Simulation summary

hybrid DFT (HSE06) gives a substitutional Si impurity at the C site in CCsFO3Pb in No. 187 (substitution level 1/6) a lattice constant a of 5.526 Å and a cell length c of 4.978 Å.